| crystal | case | theory | remark | result |
|---|---|---|---|---|
| a-In–Ga–Zn–O with cation ratio In:Ga:Zn = 2:1:2 | nearest metal to an H on metal at interstitial H (charge -1) | HSE06 ΔSCF on r²SCAN geometries | not checked against measurements; a learned potential made the glass; some sites include a lasting rearrangement of the glass; most sites probably have a lower form | site-to-site variation (1σ) in the Zn 2p core-level shift across the 9 sites where the atom in question is Zn 0.40 eV |
| non-crystalline In-Zn oxide of metal composition In:Zn = 1:5 | nearest metal to an H on metal at an O vacancy holding one H (charge +1) | HSE06 ΔSCF on r²SCAN geometries | not checked against measurements; a learned potential made the glass; some sites include a lasting rearrangement of the glass | site-to-site variation (1σ) in the Zn 2p core-level shift across the 5 sites where the atom in question is Zn 0.18 eV |